With r2SCAN, we obtain for GaGePSi in R3m a mean atomic volume of 20.8 Å³/atom. With r2SCAN, we obtain for F6LiNaZr in P-31m a density of 3.52 g cm⁻³, a decomposition energy ΔEd (compound minus competing phases) of 23 meV/atom and a cohesive energy of the solid of 5.16 eV per atom. With r2SCAN, we obtain for In3Li2 in P4/mmm a mean atomic volume of 21.1 Å³/atom. With r2SCAN, we obtain for jacutingaite-type HgPd2Se3 a mean atomic volume of 21.2 Å³/atom. Calculations on B2GeHgO6 in R-3 with r2SCAN yield a density of 6.46 g cm⁻³, a decomposition energy ΔEd (compound minus competing phases) of 21 meV/atom and a cohesive energy of the solid of 5.27 eV per atom. With r2SCAN, we obtain for LaGaH in Cmcm a density of 6.02 g cm⁻³, a decomposition energy ΔEd (compound minus competing phases) of 35 meV/atom and a N(EF) of 0.44 per eV per atom. With PBEsol, with HSE06's band energies, we obtain for cubic CdO2 in Pa-3 (carriers: electrons) a μe (best axis, full e–ph matrix elements) of 3 cm²/(V s), a μ(m*_DOS/m0)^(3/2) for electrons of 85 cm²/(V s), a momentum relaxation time τm of electrons of 4 fs, an acoustic-phonon resistivity share ρac/ρ for electrons (nearest 5%) of 0.0 % and an electron density-of-states effective mass (HSE06) of 9.49 m₀. With r2SCAN+rVV10, we obtain for cesium tin tribromide in I4/mcm a heat of formation of -1.35 eV per atom. With r2SCAN+D4, we obtain for RhAsTe in P213 a ν_NQR(⁷⁵As) of 69.5 MHz. Calculations on CsF2O6RbW2 in P1 with r2SCAN yield a heat of formation of -2.60 eV per atom. Calculations on Ba2NaPt in R-3m with phonons alone in PBEsol, at 300 K yield an electron λ_mfp(300 K) of 7.3 nm. With the Wannier-Mott model (on r2SCAN's masses and permittivity), we obtain for Ca3Se5Sn2 in R-3m an exciton radius in the hydrogenic Wannier-Mott model of 30.3 angstrom and an exciton binding energy in the hydrogenic Wannier model of 0.026 eV.